Simulation summary

MACE-MPA-0 (machine-learned potential) run on Ga₄N₂PAs (No. 160) finished: lowest zone-center optical phonon frequency (negative if imaginary) = 50.73 cm^-1